At the DFT-HSE06 level, the (11-20) surface plane of In2La2NiPt3 (P3m1) (11.4 Å thin film) (remark: doubtful: it includes the strain energy of another functional's geometry) shows a surface energy of 1.11 J/m².
According to DFT-HSE06, the (100) surface plane of Na2PS4Tl (I-42m) (14.1 Å thin film) has a surface energy of 0.25 J/m².
At the SevenNet-l3i5 (machine-learned potential) level, the (100) surface of MgLa2P2 (P4/mbm) (11.5 Å film) shows a surface energy of 1.11 J/m².
According to DFT-PBEsol, the (100) surface plane of Ag2Al2Sr (I4/mmm) (6.5 Å thin film) has a surface energy of 0.97 J/m².
According to DFT-r2SCAN, the (10-11) surface plane of HfO6Pt2 (P-31m) (12.5 Å thin film) has a surface energy of 1.63 J/m².
At the EAM (force field) level, the (10-10) surface plane of Cu2NiPd (R-3m) (5.2 Å thin film) shows a surface energy of 1.71 J/m².
According to DFT-r2SCAN, the (110) surface plane of BaCd2 (Imma) (8.8 Å thin film) has a surface energy of 0.63 J/m².
According to DFT-r2SCAN, the (110) surface of ScTiAg4 (P4/mmm) (9.7 Å film) has a surface energy of 1.20 J/m².